isolated H adatom on the bare MgO(100) surface by r2SCAN+rVV10 (remark: this method missed its lab check on barriers) → adatom migration barrier for hopping in the most favorable direction 0.322 eV
individual W atom on the (100) surface of Ta by RPBE (remark: the same calculation in r2SCAN+rVV10 missed its lab check on barriers) → adatom migration barrier for hopping in the most favorable direction 1.555 eV, energy barrier for the exchange mechanism with a surface atom 2.029 eV
single Ir adatom on 1L-WS₂ by r2SCAN+rVV10 (remark: this method missed its lab check on barriers) → adatom migration barrier for hopping in the most favorable direction 1.061 eV
adsorbed Ta monomer on compressively strained Ru(0001) (1.5%, biaxial) by r2SCAN+rVV10 (remark: not checked against measurements) → adatom migration barrier for hopping in the most favorable direction 0.541 eV
isolated ruthenium adatom on the (111) surface of silver subjected to 3% tensile biaxial strain by RPBE (remark: not checked against measurements) → adatom migration barrier for hopping in the most favorable direction 0.020 eV
a single Zr adatom on TiN(111), with a full layer of O in the places of the next N by rev-vdW-DF2 (remark: the same calculation in r2SCAN+rVV10 missed its lab check on barriers; an idealized termination) → adatom migration barrier for hopping in the most favorable direction 1.143 eV
a single Mn adatom on monolayer WSe2 under 3% of biaxial tension by HSE06//r2SCAN+rVV10 (remark: the same calculation in r2SCAN+rVV10 missed its lab check on barriers) → adatom migration barrier for hopping in the most favorable direction 0.243 eV
individual Rh atom on the (111) surface of Pd by PBEsol (remark: the same calculation in r2SCAN+rVV10 missed its lab check on barriers) → adatom migration barrier for hopping in the most favorable direction 0.100 eV